With vdW-DF3-opt2, we obtain for PtB in R-3m, no. 166 (remark: doubtful) a density of states within about 0.4 eV of the Fermi level of 0.237 states/eV per atom.